DFT results

Crystal  Space group  Case  measured  Method  Calculated direct band gap [eV]
aluminum(III) oxide  Cmc2_1, No. 36  (001)-plane biaxial strain: +2%  unstrained Al2O3 (α (sapphire), R-3c): band gap = 8.8 eV  DD-r²SCANH  8.263